DFT results

Q: What does PET-OMat-S (machine-learned potential) give for Al3PAs2 (space group Imm2) (at p = 8 GPa)?
A: The isotropic average of the lattice thermal conductivity tensor at 300 K is 38.31 W/(m K) and the isotopically pure lattice thermal conductivity κ_pure at 300 K, averaged over x, y and z is 38.31 W/(m K).